Simulation summary

1. trigonal Ge₁₅Si in P3m1, -1.2% biaxial strain in the (0001) plane: DFT (PBE) (0001) out-of-plane strain 0.431 %
2. W3MoS8 in P-6m2, -4.5% biaxial strain in the (0001) plane: PBE+D3(BJ) (0001) out-of-plane strain 1.575 %
3. trigonal In₂Al₄N₅P in P3m1, -0.5% biaxial strain in the (0001) plane: DFT (PBEsol) (0001) out-of-plane strain 0.335 %
4. 1T-PtSe2 in P-3m1, -1.5% biaxial strain in the (0001) plane: PBE+D3(BJ) (0001) out-of-plane strain 2.188 %
5. rhombohedral YAlSe₃ in R32, -3% biaxial strain in the (0001) plane: DFT (PBEsol) (0001) out-of-plane strain 3.153 %
6. rhombohedral Sn₃Ge₆Si in R3m, -1% biaxial strain in the (0001) plane: DFT (PBEsol) (0001) out-of-plane strain 0.478 %
7. Au3Cu3Sn2 in P-6m2, +1% biaxial strain in the (0001) plane: r2SCAN meta-GGA (0001) out-of-plane strain -1.100 %
8. trigonal K₂TeO₃ in P3̄, -4.5% biaxial strain in the (0001) plane: DFT (PBEsol) (0001) out-of-plane strain 3.246 %
9. 2H-SnS₂ in P3̄m1, +3% biaxial strain in the (0001) plane: PBE+D3(BJ) (0001) out-of-plane strain -3.064 %
10. β-GaSe, -1.5% biaxial strain in the (0001) plane: PBE+D3(BJ) (0001) out-of-plane strain 0.789 %
11. hexagonal WMoS₂Se₂ in P6̄m2, +3% biaxial strain in the (0001) plane: PBE+D3(BJ) (0001) out-of-plane strain -1.024 %
12. In2CTe in R3m, -2% biaxial strain in the (0001) plane: DFT (PBE) (0001) out-of-plane strain 1.002 %
13. rhombohedral Sr₂BN₂Br in R3̄m, -1% biaxial strain in the (0001) plane: DFT (PBEsol) (0001) out-of-plane strain 0.839 %
14. C40 TaGe₂, +2.25% biaxial strain in the (0001) plane: DFT (PBEsol) (0001) out-of-plane strain -0.744 %
15. hexagonal SrTiO₃ in P6₃/mmc, +2.4% biaxial strain in the (0001) plane: DFT (PBEsol) (0001) out-of-plane strain -1.397 %
16. alpha-Mg₃Sb₂, -2.25% biaxial strain in the (0001) plane: r2SCAN meta-GGA (0001) out-of-plane strain 1.119 %
17. trigonal ZrTiMo₄N₆ in P3̄m1, +1.5% biaxial strain in the (0001) plane: DFT (PBEsol) (0001) out-of-plane strain -0.785 %
18. hexagonal LaFe₃Si₂ in P6/mmm, +1.2% biaxial strain in the (0001) plane: DFT (PBE) (0001) out-of-plane strain -1.013 %
19. hexagonal WHfS₄ in P6̄m2, +0.8% biaxial strain in the (0001) plane: rev-vdW-DF2 (0001) out-of-plane strain -0.306 %
20. rhombohedral TaNbC₂ in R3̄m, +1.5% biaxial strain in the (0001) plane: DFT (PBE) (0001) out-of-plane strain -1.055 %
21. hexagonal InGaO₃ in P6₃/mmc, -1.6% biaxial strain in the (0001) plane: DFT (PBE) (0001) out-of-plane strain 1.472 %
22. hexagonal Hf₂S in P6₃/mmc, -1.6% biaxial strain in the (0001) plane: DFT (PBE) (0001) out-of-plane strain 1.133 %
23. trigonal Hf₃CN₂ in P3̄m1, -1.6% biaxial strain in the (0001) plane: DFT (PBE) (0001) out-of-plane strain 1.089 %
24. hexagonal Ge₃Hf₃N₈ in P6̄, -2% biaxial strain in the (0001) plane: r2SCAN meta-GGA (0001) out-of-plane strain 1.296 %
25. Ge3Si in R-3m, +1% biaxial strain in the (0001) plane: DFT (PBE) (0001) out-of-plane strain -0.337 %
26. rhombohedral Sn₂GeSi₂ in R3m, +2% biaxial strain in the (0001) plane: DFT (PBEsol) (0001) out-of-plane strain -0.887 %
27. rhombohedral ZnGePAs in R3m, +1% biaxial strain in the (0001) plane: DFT (PBE) (0001) out-of-plane strain -0.519 %
28. rhombohedral Al₅P₃As₂ in R3m, +3% biaxial strain in the (0001) plane: DFT (PBEsol) (0001) out-of-plane strain -1.565 %
29. hexagonal Nb₅P₆ in P6₃/mcm, +0.75% biaxial strain in the (0001) plane: DFT (PBEsol) (0001) out-of-plane strain -0.568 %
30. hexagonal Ca₃FeN₃ in P6₃/m, +1% biaxial strain in the (0001) plane: DFT (PBEsol) (0001) out-of-plane strain -0.500 %
31. rhombohedral BePdF₆ in R3̄, -2.4% biaxial strain in the (0001) plane: DFT (PBE) (0001) out-of-plane strain 1.551 %
32. hexagonal LaCl₃, -2.4% biaxial strain in the (0001) plane: DFT (PBE) (0001) out-of-plane strain 2.174 %